r2SCAN run on 2H-WSe₂, substitutional O impurity at the Se site, 2H phase, experimental lattice constants, charge state 0, C_3v symmetry finished: ⟨d(O–W)⟩ over 3 W neighbors of the defect O = 2.070 Å, total magnetic moment (spin contribution) = 0 μ_B